## gaseous SbHCl, name: chlorohydridoantimony
ωB97M-V//ωB97X-D3(BJ) results
Sb 5p share of the extra electron's orbital in the relaxed anion: 94 %
Cl 3p share of the extra electron's orbital in the relaxed anion: 5 %
root-mean-square radius of the extra electron's orbital in the relaxed anion: 1.9 Å